V3ZrC4 in Pmmm, no. 47 / GGA-PBEsol / average DOS within approximately ±0.2 eV of the Fermi level: 0.494 states/eV per atom / isotropic shear modulus μ (Hill approximation): 178.3 GPa / VRH-averaged elastic modulus E: 443.4 GPa / ν (Hill average): 0.243 / longitudinal sound velocity v_l (polycrystalline): 9.195 km s⁻¹ / v_t (polycrystal): 5.354 km s⁻¹
RhRuTi2 in Fm-3m, no. 225 / GGA-PBEsol / average DOS within approximately ±0.2 eV of the Fermi level: 0.898 states/eV per atom / average band velocity magnitude at E_F: 3.290 10⁵ m/s / isotropic shear modulus μ (Hill approximation): 70.35 GPa / VRH-averaged elastic modulus E: 190.8 GPa / C11: 293.5 GPa / C12: 185.0 GPa
Ge3H12GaN in R3m, no. 160 / r2SCAN+D3(BJ) (remark: without LO-TO splitting) / highest phonon wavenumber at q = 0 (without LO–TO splitting): 2208 cm⁻¹
ScAgSiSn in Pmmm / HSE / calculated E_g: 0.00 eV
Sr2TeF2 in I4/mmm / GGA-PBEsol / hole eff. mass (directional harmonic avg.): 0.610 m0 / isotropic shear modulus μ (Hill approximation): 26.38 GPa / VRH-averaged elastic modulus E: 67.44 GPa / C11: 104.9 GPa / C12: 20.04 GPa
Mg7CdS5Se3 in P3m1, no. 156 / r2SCAN+D3(BJ)-ATM (remark: doubtful: it includes the strain energy of another functional's geometry) / formation energy from the elements: -1.50 eV per atom
VCuZn6 in P4/mmm / LDA (VWN) / average DOS within approximately ±0.2 eV of the Fermi level: 0.452 states/eV per atom
AgSbO2 in C2/c / r²SCAN (remark: doubtful: two programs disagree under PBEsol) / static dielectric constant: 13.0